LaCuSi2 (Cmcm)
functional: r²SCAN
d$_{NN}$(Si–Si): 2.39 angstrom
first-neighbor distance r(Cu–Si): 2.42 angstrom
first-neighbor distance r(La–Si): 3.18 angstrom

cubic Ti$_3$SnO (Pm$\bar{3}$m, #221)
functional: r²SCAN
first-neighbor distance r(Ti–O): 2.10 angstrom
first-neighbor distance r(Ti–Sn): 2.97 angstrom

trigonal SrPd(PO$_4$)$_2$ (P$\bar{3}$, #147)
functional: r²SCAN
first-neighbor distance r(P–O): 1.51 angstrom
first-neighbor distance r(Pd–O): 1.98 angstrom
first-neighbor distance r(Sr–O): 2.78 angstrom

monoclinic C$_9$H$_{15}$NO$_7$ (P2$_1$, #4)
functional: r2SCAN+rVV10
first-neighbor distance r(H–O): 0.98 angstrom
first-neighbor distance r(H–N): 1.03 angstrom
first-neighbor distance r(C–H): 1.08 angstrom
first-neighbor distance r(C–O): 1.25 angstrom
d$_{NN}$(C–C): 1.39 angstrom

Ca5InSi2 (I4/mcm)
functional: r²SCAN
d$_{NN}$(Si–Si): 2.43 angstrom
first-neighbor distance r(Ca–Si): 3.09 angstrom
first-neighbor distance r(Ca–In): 3.36 angstrom

monoclinic Na$_3$CuSb$_3$ (C2/m, #12)
functional: r2SCAN+rVV10
first-neighbor distance r(Cu–Sb): 2.60 angstrom
d$_{NN}$(Sb–Sb): 2.84 angstrom
first-neighbor distance r(Na–Sb): 3.11 angstrom

double perovskite RuNiY<sub>2</sub>O<sub>6</sub>
functional: r2SCAN+U
first-neighbor distance r(Ru–O): 1.96 angstrom
first-neighbor distance r(Ni–O): 2.04 angstrom
first-neighbor distance r(Y–O): 2.25 angstrom

monoclinic Na$_2$U$_3$Po$_6$ (C2/m, #12)
functional: r2SCAN+rVV10
first-neighbor distance r(U–Po): 3.20 angstrom
first-neighbor distance r(Na–Po): 3.26 angstrom

KNpB12 (Fm-3m)
functional: r²SCAN
d$_{NN}$(B–B): 1.68 angstrom
first-neighbor distance r(K–B): 3.06 angstrom
first-neighbor distance r(Np–B): 3.06 angstrom

Tl4CePu3O12 (C2/m)
functional: r2SCAN+U
first-neighbor distance r(Pu–O): 1.95 angstrom
first-neighbor distance r(Ce–O): 2.20 angstrom
first-neighbor distance r(Tl–O): 3.04 angstrom

NiIr4Ga5 (P4/mmm)
functional: r²SCAN
first-neighbor distance r(Ni–Ga): 2.51 angstrom
first-neighbor distance r(Ir–Ga): 2.60 angstrom

monoclinic Tc(SeO$_3$)$_2$ (P2$_1$/c, #14)
functional: r²SCAN
first-neighbor distance r(Se–O): 1.71 angstrom
first-neighbor distance r(Tc–O): 2.00 angstrom

triclinic In$_2$(N$_2$H$_6$)F$_8$·2H$_2$O (P$\bar{1}$, #2)
functional: r2SCAN+rVV10
first-neighbor distance r(H–O): 0.99 angstrom
first-neighbor distance r(N–H): 1.03 angstrom
first-neighbor distance r(H–F): 1.51 angstrom
first-neighbor distance r(In–F): 2.07 angstrom

orthorhombic K$_2$HfS$_3$ (Cmcm, #63)
functional: r2SCAN+rVV10
first-neighbor distance r(Hf–S): 2.32 angstrom
first-neighbor distance r(K–S): 3.16 angstrom

orthorhombic SrLaCuGe$_3$ (Fmmm, #69)
functional: r²SCAN
first-neighbor distance r(Cu–Ge): 2.35 angstrom
first-neighbor distance r(La–Ge): 3.29 angstrom
first-neighbor distance r(Sr–Ge): 3.30 angstrom

monoclinic Y$_3$RuAl$_3$ (C2/m, #12)
functional: r²SCAN
first-neighbor distance r(Ru–Al): 2.48 angstrom
d$_{NN}$(Al–Al): 2.69 angstrom
first-neighbor distance r(Y–Ru): 2.85 angstrom
first-neighbor distance r(Y–Al): 3.07 angstrom